DFT results

HISS predicts that a Fe interstitial defect ($\mathrm{Fe_{i}}$) in beta-Si$_3$N$_4$ (#176) (net spin 2 μB at charge 0 and 3 μB at charge -1, in a metastable form at charge -1) (remark: such values missed their lab check) has a Franck–Condon relaxation energy in charge state 0 after a vertical transition from charge state -1 of 1.80 eV, a Huang–Rhys factor S for relaxation in charge state 0 from the geometry of charge state -1 of 34, an accepting-mode phonon energy ħΩ for charge state 0, along the 0/-1 configuration coordinate of 49 meV, a Franck–Condon relaxation energy in charge state -1 after a vertical transition from charge state 0 of 1.35 eV, a Huang–Rhys factor S for relaxation in charge state -1 from the geometry of charge state 0 of 26 and an accepting-mode phonon energy ħΩ for charge state -1, along the 0/-1 configuration coordinate of 46 meV. r2SCAN gives an Ir interstitial defect ($\mathrm{Ir_{i}}$) in monoclinic HfO$_2$ (net spin 1 μB at charge +4 and 0 μB at charge +3) (remark: an unsure charge correction; such values missed their lab check) a Franck–Condon relaxation energy in charge state +4 after a vertical transition from charge state +3 of 0.72 eV, a Huang–Rhys factor S for relaxation in charge state +4 from the geometry of charge state +3 of 16, an accepting-mode phonon energy ħΩ for charge state +4, along the +4/+3 configuration coordinate of 36 meV, a Franck–Condon relaxation energy in charge state +3 after a vertical transition from charge state +4 of 0.78 eV, a Huang–Rhys factor S for relaxation in charge state +3 from the geometry of charge state +4 of 17 and an accepting-mode phonon energy ħΩ for charge state +3, along the +4/+3 configuration coordinate of 36 meV. HSE06 predicts that a Ge interstitial defect ($\mathrm{Ge_{i}}$) in Si (net spin 1 μB at charge +1 and 0 μB at charge 0, in a metastable form at charge 0) (remark: one charge is never the lowest (negative U); such values missed their lab check) has a Franck–Condon relaxation energy in charge state +1 after a vertical transition from charge state 0 of 0.36 eV, a Huang–Rhys factor S for relaxation in charge state +1 from the geometry of charge state 0 of 31, an accepting-mode phonon energy ħΩ for charge state +1, along the +1/0 configuration coordinate of 11 meV, an accepting-mode phonon energy ħΩ for charge state 0, along the +1/0 configuration coordinate of 9 meV and an emission bandwidth at 0 K for hole capture by a center of charge 0 of 0.15 eV. HISS gives Hg on Si's site in alpha-quartz SiO2 (P3221) (net spin 1 μB at charge -1 and 0 μB at charge -2, in a metastable form at charge -1) (remark: such values missed their lab check) a Franck–Condon relaxation energy in charge state -1 after a vertical transition from charge state -2 of 1.06 eV and a Franck–Condon relaxation energy in charge state -2 after a vertical transition from charge state -1 of 1.26 eV. HISS predicts that a N interstitial defect ($\mathrm{N_{i}}$) in indium gallium zinc oxide (InGaZnO$_4$) (#10) (with its cations ordered, net spin 0 μB at charge +5 and 1 μB at charge +4) (remark: one charge is never the lowest (negative U); an unsure charge correction; such values missed their lab check) has a Franck–Condon relaxation energy in charge state +5 after a vertical transition from charge state +4 of 1.96 eV, a Huang–Rhys factor S for relaxation in charge state +5 from the geometry of charge state +4 of 57, an accepting-mode phonon energy ħΩ for charge state +5, along the +5/+4 configuration coordinate of 32 meV, a Franck–Condon relaxation energy in charge state +4 after a vertical transition from charge state +5 of 1.66 eV, a Huang–Rhys factor S for relaxation in charge state +4 from the geometry of charge state +5 of 47 and an accepting-mode phonon energy ħΩ for charge state +4, along the +5/+4 configuration coordinate of 33 meV. HISS predicts that substitutional P on the O site ($\mathrm{P_{O}}$) in α-Al$_2$O$_3$ (#167) (net spin 0 μB at charge +7 and 1 μB at charge +6) (remark: it has rearranged away from the named sites; one charge is never the lowest (negative U); the same atoms are lower as another defect; an unsure charge correction; such values missed their lab check) has a Franck–Condon relaxation energy in charge state +7 after a vertical transition from charge state +6 of 1.97 eV, a Huang–Rhys factor S for relaxation in charge state +7 from the geometry of charge state +6 of 35, an accepting-mode phonon energy ħΩ for charge state +7, along the +7/+6 configuration coordinate of 50 meV, a Franck–Condon relaxation energy in charge state +6 after a vertical transition from charge state +7 of 1.76 eV, a Huang–Rhys factor S for relaxation in charge state +6 from the geometry of charge state +7 of 33 and an accepting-mode phonon energy ħΩ for charge state +6, along the +7/+6 configuration coordinate of 46 meV. HISS predicts that a Ti interstitial defect ($\mathrm{Ti_{i}}$) in gallium nitride (GaN) (net spin 1 μB at charge +3 and 2 μB at charge +2) (remark: such values missed their lab check) has a Franck–Condon relaxation energy in charge state +3 after a vertical transition from charge state +2 of 0.89 eV and a Franck–Condon relaxation energy in charge state +2 after a vertical transition from charge state +3 of 1.16 eV. r2SCAN gives substitutional Hg on the Si site ($\mathrm{Hg_{Si}}$) in zincblende SiGe (an ordered alloy, net spin 3 μB at charge +1 and 2 μB at charge 0) (remark: the spin is unsure; a lower electronic state was found; one charge would lose its carrier to a band; such values missed their lab check) a Franck–Condon relaxation energy in charge state +1 after a vertical transition from charge state 0 of 0.04 eV, a Huang–Rhys factor S for relaxation in charge state +1 from the geometry of charge state 0 of 1.8, an accepting-mode phonon energy ħΩ for charge state +1, along the +1/0 configuration coordinate of 22 meV, a Franck–Condon relaxation energy in charge state 0 after a vertical transition from charge state +1 of 0.04 eV, a Huang–Rhys factor S for relaxation in charge state 0 from the geometry of charge state +1 of 1.9 and an accepting-mode phonon energy ħΩ for charge state 0, along the +1/0 configuration coordinate of 23 meV. r2SCAN gives a Fe interstitial defect ($\mathrm{Fe_{i}}$) in 4H-SiC (net spin 3 μB at charge +1 and 2 μB at charge 0, in a metastable form at charge +1) (remark: such values missed their lab check) a Franck–Condon relaxation energy in charge state +1 after a vertical transition from charge state 0 of 0.33 eV, a Huang–Rhys factor S for relaxation in charge state +1 from the geometry of charge state 0 of 5.0, an accepting-mode phonon energy ħΩ for charge state +1, along the +1/0 configuration coordinate of 57 meV, a Franck–Condon relaxation energy in charge state 0 after a vertical transition from charge state +1 of 0.34 eV, a Huang–Rhys factor S for relaxation in charge state 0 from the geometry of charge state +1 of 4.9 and an accepting-mode phonon energy ħΩ for charge state 0, along the +1/0 configuration coordinate of 60 meV.